Simulation summary

r2SCAN predicts that SrPb2V6O18 (space group R3m) has a maximum local spin moment of 0.000 Bohr magnetons.

optB86b-vdW predicts that CaCo4O8 (space group R-3m) has a maximum local spin moment of 0.445 Bohr magnetons.

LDA+U predicts that CaMnC2O6 (space group R-3) has a maximum local spin moment of 4.556 Bohr magnetons.

r2SCAN gives CaP2Cr2O8 (space group R-3) a maximum local spin moment of 3.760 Bohr magnetons.

r2SCAN gives Ag2VCrO4 (space group P2/c) a maximum local spin moment of 2.850 Bohr magnetons.

PBE gives TiCrSe3 (space group R3c) (remark: doubtful) a maximum local spin moment of 2.604 Bohr magnetons.

r2SCAN gives LiLa4NiO8 (space group Cmmm) a maximum local spin moment of 0.830 Bohr magnetons.

r2SCAN gives KAgCrF6 (space group Imma) a maximum local spin moment of 2.710 Bohr magnetons.

PBE predicts that HfTi2VO8 (space group Cmmm) (+0.8% biaxial strain in the (010) plane) has a maximum local spin moment of 0.846 Bohr magnetons.

PBE predicts that alpha-iron(II) sulphate (space group Cmcm) (spins ferromagnetic) has a maximum local spin moment of 3.325 Bohr magnetons. In experiments on FeSO4 (orthorhombic, Cmcm), the ordered moment is 4.1 μB (for Fe, 4.2 K).

PBE gives a 2D slab of vanadium trichloride (remark: not the ground state) a maximum local spin moment of 1.677 Bohr magnetons.

PBE+U gives SbReVO6 (space group P21) a maximum local spin moment of 1.880 Bohr magnetons.